Calculated properties

compound, case, theory, remark, result
amorphous HfO2 with 6.7 OH/nm², "reaction O-H* + Si2H6 → O-SiH3* + SiH4, 1.19 nm² supercell", r2SCAN+rVV10, one patch of a glass that a learned potential made, newly formed Si-O bond length in the product 1.62 angstrom
bare TiN(100) slab, "MoO2Cl2 adsorbed on a full inhibitor layer of isopropanol (bound by iPrOH → C3H7O* + ½ H2; 5.0 per nm²), 1.78 nm² supercell", rev-vdW-DF2//r2SCAN+rVV10, "not checked against measurements; its electronic state is in doubt; the adsorbed precursor is ionized, so this holds only at about one per cell", energy change on adsorption of the intact molecule (negative if bound) -0.78 eV
amorphous SiO2 with 4.1 OH/nm², "reaction O-H* + RuCpEt(CO)2 → O-RuEt(CO)2* + CpH (RuCpEt(CO)2 = dicarbonyl(cyclopentadienyl)(ethyl)ruthenium) at a full inhibitor layer of acetic acid (bound by AcOH + OH* → C2H3O2* + H2O; 3.4 per nm²), less one molecule per cell,, in-plane cell area 1.45 nm², pressure of the gas 10 Pa", transition-state theory on HSE06-D3(BJ)//r2SCAN+rVV10, not checked against measurements; one patch of a glass that a learned potential made; the slab has a lower form; with estimated vibrations, "log₁₀ of the net reaction rate per surface site (s⁻¹) at 150 °C, side reactions ignored -11.4; log₁₀ of the net reaction rate per surface site (s⁻¹) at 250 °C, side reactions ignored -9.5; log₁₀ of the net reaction rate per surface site (s⁻¹) at 350 °C, side reactions ignored -8.2"
"O-precovered Ru(0001) (θ = 0.25 ML, hcp hollows, 2×2 structure)", "reaction MoCl5 → MoCl4* + Cl*, 1.01 nm² supercell", rev-vdW-DF2//r2SCAN+rVV10, not checked against measurements, "ΔE_rxn (separated reactants → adsorbed products, surface annealed) -4.00 eV"
clean tungsten (110) surface, "reaction TaCl5 → TaCl4* + Cl* at a full inhibitor layer of aniline (bound by aniline → C6H6N* + ½ H2; 2.7 per nm²), less one molecule per cell,, in-plane cell area 1.48 nm², pressure of the gas 10 Pa", transition-state theory on r2SCAN+rVV10, not checked against measurements; with estimated vibrations, "Arrhenius activation energy of the reaction from the adsorbed state at 400 °C 0.58 eV; log10 of the frequency factor for reaction of the adsorbed molecule in s⁻¹ at 400 °C 13.2; log10 of the rate constant from the adsorbed state in s⁻¹ at 400 °C 8.9; log10 k_r (reverse reaction, k_r in s⁻¹) at 400 °C 12.0; log10 of the forward rate per site in s⁻¹ at 400 °C, ignoring the reverse reaction 4.0"
bare Cu(111), "(2,4-dimethylpentadienyl)(ethylcyclopentadienyl)ruthenium adsorbed on a full inhibitor layer of aniline (bound by aniline → C6H6N* + ½ H2; 5.4 per nm²), 1.48 nm² cell", transition-state theory on optB88-vdW//r2SCAN+rVV10, not checked against measurements; with estimated vibrations, log10 of the rate coefficient for molecular desorption in s⁻¹ at 150 °C 12.4